Simulation summary

trigonal GaBP₂ in P3m1 by GLLB-SC → electron band mass 0.31 m_0
monoclinic ordered ZnSi₀.₅Ge₀.₅N₂ in Pc by PBE+D3(BJ) → electron band mass 0.28 m_0
GeSi2O6 in C222 by WC → electron band mass 1.64 m_0
rhombohedral AlYO₃ in R3̄c by PBEsol → electron band mass 1.11 m_0
rhombohedral BiSbSe₂Te in R3m, two-dimensional (2D) nanosheet, 1L nanosheet by PBEsol → electron band mass 0.10 m_0
InGa2AlO6 in R3 by PBEsol → electron band mass 0.24 m_0
monoclinic TiSiN₂O in Cc by PBEsol (remark: doubtful) → electron band mass 4.54 m_0
monoclinic Pt₂HfS₆ in C2/m, two-dimensional (2D) nanosheet, 1L nanosheet by PBE → electron band mass 0.82 m_0
AuI in P42/ncm by LDA → electron band mass 0.50 m_0
monoclinic ordered MgS₀.₇₅Te₀.₁₂₅Se₀.₁₂₅ in Pm by PBE → electron band mass 0.24 m_0
SnPtS4 in Imma by PBE → electron band mass 0.46 m_0
monoclinic AlIn₅P₆ in Pm by optB88-vdW → electron band mass 0.07 m_0
monoclinic ordered LiGa₀.₅Al₀.₅O₂ in C2/m by LDA → electron band mass 0.46 m_0
orthorhombic ordered Sc₀.₆Al₀.₃In₀.₁N in Amm2 by PBE → electron band mass 0.27 m_0
rhombohedral BaAlBTiO₆ in R3 by PBE → electron band mass 2.06 m_0
rhombohedral AlLu₃O₆ in R3̄ by LDA → electron band mass 0.41 m_0
monoclinic TiZnAs₂S₈ in C2 by LDA (remark: doubtful: the gap is so narrow that the bands may be inverted) → electron band mass 1.08 m_0
monoclinic ordered Sn₀.₅Ge₀.₅S₀.₂₅Se₀.₇₅ in Pm, two-dimensional (2D) nanosheet, 2L by rev-vdW-DF2 → electron band mass 0.25 m_0
orthorhombic AlGaInAs₃ in Imm2 by PBEsol+D3 → electron band mass 0.04 m_0
ZnSiN2 in R3m by PW91 → electron band mass 0.21 m_0
Zr3Ge3N8 in C2 by GLLB-SC → electron band mass 0.63 m_0
monoclinic TaLuLaAsO₈ in Cm by PBEsol → electron band mass 0.99 m_0
rhombohedral InGaS₃ in R3̄ by PBEsol → electron band mass 0.07 m_0
rhombohedral Rb₂SeBr₃Cl₃ in R3̄m by PBE+D3(BJ) (remark: doubtful) → electron band mass 0.47 m_0
trigonal TiSi₃C₄ in P3m1 by GLLB-SC → electron band mass 0.53 m_0
hexagonal Cs₃OCl in P6₃/mmc by PBE+D3 → electron band mass 0.40 m_0
monoclinic NiPbI₄ in C2/m by rev-vdW-DF2 (remark: doubtful) → electron band mass 0.77 m_0
SnSSe, sheet by PBEsol → electron band mass 0.33 m_0
monoclinic SnGeTe₃ in P2₁/c by GLLB-SC → electron band mass 0.29 m_0
orthorhombic Cd₃SSe₂ in Cmc2₁ by r2SCAN → electron band mass 0.11 m_0
CdZn5Te3Se3 in Cm by GLLB-SC → electron band mass 0.12 m_0
monoclinic ordered GaTe₀.₅Se₀.₅ in Cm by r²SCAN+D3(BJ) → electron band mass 0.22 m_0